DFT results

With PBEsol+DMFT, we obtain for K3CrO8 (I-42m) a maximum long-time d-shell magnetic moment in the paramagnetic phase of 1.118 Bohr magnetons and a largest instantaneous d-shell magnetic moment of 1.840 Bohr magnetons.

With HSE06, we obtain for the (110) surface of VWSn (I4/mmm) (4.5 Å film) (remark: doubtful) a work function φ of 4.7 eV.